DFT results

Compound & Symmetry & System & Method & Remark & Magnetic moment [μB/atom] \\
\hline
tetragonal Mn-Cu-Zn compound MnCu3Zn4 & P4/mmm & biaxially strained by +1.5% in the (100) plane & WC & - & 0.33 \\
tetragonal Ga2ZnIr2Co2Mn & P4mm & - & optB88-vdW & - & 0.52 \\
tetragonal manganese iron cobalt carbide Mn2FeCoC4 & I-4 & with the lattice vectors of Mn2FeCoN4 & BEEF-vdW & - & 0.12 \\
Ni4Co2AuIn3 & Pm & - & DFT-LDA & - & 0.35 \\
tetragonal MnPb4Se2Te3 & I4mm & biaxially strained by +2.4% in the (001) plane & WC & not the ground state & 0.50 \\
Mn2Co3Si & P-3m1 & - & DFT (r2SCAN) & - & 1.50 \\
tetragonal CoCu2Sr2O2Se2 & I4/mmm & - & DFT (r2SCAN) & - & 0.26 \\
CoAu2Pd & P4/mmm & - & TASK & - & 0.54 \\
rhombohedral nickel zirconium oxide NiZrO3 & R-3 & - & GAM & - & 0.40 \\
orthorhombic Ti-V compound TiV4 & Fmmm & with the lattice vectors of TiNb4 & DFT (PBEsol) & - & 0.14 \\
tetragonal TaFeLaBaO6 & I-4 & - & DFT (PBEsol) & - & 0.40 \\
tetragonal V-Ag compound VAg8 & I4/mmm & - & TASK & - & 0.46 \\
RuCo3 & P-6m2 & - & OFR2 & - & 1.06 \\
tetragonal Mn-Pt-Cu compound Mn3Pt12Cu & P4/mmm & - & DFT (PBEsol) & - & 0.78 \\
Mo2TaVSe8 & Pmm2 & - & HSE12s & - & 0.14 \\
orthorhombic Ti-W-Mo-Co compound TiWMoCo & Imm2 & - & DFT-LDA & - & 0.18 \\
tetragonal AlZnCo2Ir2Ti2 & P-4m2 & - & hybrid DFT (HSE06) & doubtful & 0.12 \\
tetragonal Mn-Fe-Co-Ga compound MnFeCo6Ga4 & I4/mmm & - & BEEF-vdW & - & 0.79 \\
orthorhombic SnIrMn2Sc3Ge2 & Amm2 & - & DFT (r2SCAN) & - & 0.76 \\
Hf3VFe8 & R3m & - & DFT (r2SCAN) & doubtful & 1.15 \\
tetragonal Cr-Ga compound CrGa3 & I4/mmm & - & r²SCAN+rVV10 & not the ground state & 0.65 \\
rhombohedral lanthanum iron mercury oxide La2FeHgO6 & R-3 & with the lattice vectors of La2FeZnO6 & DFT (PBEsol) & - & 0.20 \\
tetragonal plutonium iron silicide PuFe2Si2 & I4/mmm & - & DFT-LDA & not the ground state & 0.00 \\
orthorhombic In2CrSe2S2 & Imma & ferromagnetic & DFT (r2SCAN) & - & 0.52 \\